First-principles data

r2SCAN gives a neutral Sc-on-Ag antisite defect in Mg2Sc2Au2AgZn (P-4m2, No. 115) (32-atom cell, from the pure elements) a formation energy E_f of 0.85 eV.

HSE06 predicts that a N-on-O substitution (next to 2 Cd and 2 Zn) in CdZn4O5 (Imm2, No. 44) (1 in 15) has a cell length a of 3.259 angstrom, a b-axis lattice constant of 16.68 angstrom, a lattice constant c of 4.680 angstrom, an average distance from the dopant site to its 4 nearest neighbors of 2.101 angstrom and a relative change in volume per atom of 0.261 %.

HSE06 predicts that Al6N4AsP (Cm) has a cell volume per atom of 13.1 Å³/atom.

MACE-MPA-0 (machine-learned potential) gives Mg4Zr3TiO12 (P-1, No. 2) a ΔHf of -3.10 eV per atom.